Computed values

HSE06 gives tetragonal BiGa2P (space group P-4m2) a calculated band gap of 0.00 eV. MACE-MPA-0 (machine-learned potential) gives Cu3Au-type Pt3Sn ((111)-plane biaxial strain: +1%, cell clamped out of plane) a lowest optical phonon frequency at Γ (imaginary shown as negative) of 73.82 1/cm. r²SCAN+D3(BJ) gives trigonal HfW2O8 (hafnium tungstate) (space group P-3m1) ((0001)-plane biaxial strain: +1.6%, cell clamped out of plane) a lowest optical phonon frequency at Γ (imaginary shown as negative) of 54.05 1/cm. r²SCAN gives trigonal Ir2O6Sr (space group P-31m) (remark: doubtful; without LO-TO splitting) a top zone-centre optical mode of 676 1/cm. SevenNet-0 (machine-learned potential) gives Mg2HgZn5Se8 (space group P3m1) an atomic volume of 25.3 A^3/atom. GGA-PBEsol predicts that tetragonal AgBaInMg2 (space group I4mm) has an atomic volume of 27.4 A^3/atom. HSE06 gives monoclinic B3CNb2Zr4 (space group C2) a lowest optical phonon frequency at Γ (imaginary shown as negative) of 134.3 1/cm. MACE-MPA-0 (machine-learned potential) gives monoclinic Al2BiSbTe4 (space group P2/m) (at a pressure of 3 GPa) an atomic volume of 26.8 A^3/atom.